First-principles data

[RPBE+D3] In1 Sb1 Se2 Te1, 2D sheet, two layers, parallel, Te over Se (remark: doubtful): electron affinity (EA) = 5.49 eV
[PBE+D3(BJ)] Ge1 Sb1 Sc1 Se4, 2D sheet (remark: doubtful): electron affinity (EA) = 4.83 eV
[r2SCAN+rVV10] Se1 Te1 W1, 2D sheet, two layers, turned 180°, Te over Se (remark: doubtful): electron affinity (EA) = 4.64 eV
[PBE+D3(BJ)] zirconium disulfide, 2D sheet, two layers, parallel, S over a deeper S: electron affinity (EA) = 5.36 eV
[r2SCAN+D3(BJ)] Ga2 S1 Se1, 2D sheet (remark: doubtful): electron affinity (EA) = 3.53 eV
[rev-vdW-DF2] germanium carbide, 2D sheet: electron affinity (EA) = 2.96 eV
[LDA] lead iodide, 2D sheet, two layers, parallel, I over I: electron affinity (EA) = 4.03 eV
[r2SCAN+D3(BJ)] indium monotelluride, 2D sheet, two layers, turned 180°, Te over Te: electron affinity (EA) = 3.86 eV
[PBE+D3(BJ)] Ga1 In1 Se2, 2D sheet, two layers, turned 180°, Se over a hollow (remark: doubtful): electron affinity (EA) = 4.36 eV
[PBE+D3(BJ)] ZrSSe, sheet, two layers, turned 180°, S over Zr (remark: doubtful): electron affinity (EA) = 5.28 eV
[r2SCAN+D3(BJ)] CdBr2, sheet, two layers, turned 180°, Br over a deeper Br: electron affinity (EA) = 3.84 eV
[LDA] InGaTe2, sheet, two layers, turned 180°, Te over In (remark: doubtful): electron affinity (EA) = 4.45 eV
[HSE06@PBE] InS, sheet, two layers, parallel, S over In: electron affinity (EA) = 4.46 eV
[r2SCAN] S1 Se1 W1, 2D sheet, two layers, turned 180°, Se over W (remark: doubtful): electron affinity (EA) = 4.68 eV
[optB86b-vdW] BiSbSeTe2, sheet, two layers, parallel, Te over Te (remark: doubtful): electron affinity (EA) = 4.51 eV
[HSE06] molybdenum disulfide, 2D sheet, two layers, turned 180°, S over Mo: electron affinity (EA) = 4.09 eV
[rev-vdW-DF2] H1 Si3, 2D sheet, two layers, parallel, H over Si: electron affinity (EA) = 3.94 eV
[r2SCAN+D3(BJ)] bismuth sulfide, 2D sheet, two layers, turned 180°, S over S: electron affinity (EA) = 5.21 eV
[HSE06@PBE] WSe2, sheet, two layers, turned 180°, Se over Se: electron affinity (EA) = 3.30 eV
[r2SCAN] tungsten disulfide, 2D sheet, two layers, parallel, S over a hollow (remark: doubtful): electron affinity (EA) = 3.98 eV
[PBEsol] Ge1 Hg1 Se2, 2D sheet, two layers, turned 180°, Se over Se (remark: doubtful: the smearing may have much effect on the result): electron affinity (EA) = 5.48 eV
[HSE06@PBE] Bi1 Sb1 Sn1 Te4, 2D sheet (remark: doubtful): electron affinity (EA) = 4.11 eV
[PBE] Bi2 Se1 Te2, 2D sheet, two layers, parallel, Te over Te (remark: doubtful): electron affinity (EA) = 5.14 eV
[PBE] WTe2, sheet, two layers, parallel, Te over Te: electron affinity (EA) = 3.55 eV
[HSE06] lead selenide, 2D sheet, two layers, parallel, Pb over Se (remark: doubtful): electron affinity (EA) = 5.81 eV
[r2SCAN] molybdenum ditelluride, 2D sheet, two layers, turned 180°, Te over a hollow: electron affinity (EA) = 3.87 eV
[PBE+D3(BJ)] Bi1 Sb1 Se2 Te1, 2D sheet, two layers, parallel, Se over Te: electron affinity (EA) = 4.72 eV
[LDA] Bi2 Se2 Te1, 2D sheet, two layers, parallel, Se over Bi: electron affinity (EA) = 5.04 eV
[r2SCAN+rVV10] Sb1 Sc1 Se1 Te2, 2D sheet, two layers, turned 180°, Se over a deeper Te (remark: doubtful): electron affinity (EA) = 5.58 eV
[LDA] In2 S1 Se1, 2D sheet, two layers, turned 180°, Se over S (remark: doubtful): electron affinity (EA) = 5.24 eV
[HSE06@PBE] Ga1 In1 Se1 Te1, 2D sheet, two layers, turned 180°, Se over Te (remark: doubtful): electron affinity (EA) = 4.24 eV
[r2SCAN+rVV10] tin disulfide, 2D sheet, two layers, parallel, S over S: electron affinity (EA) = 5.30 eV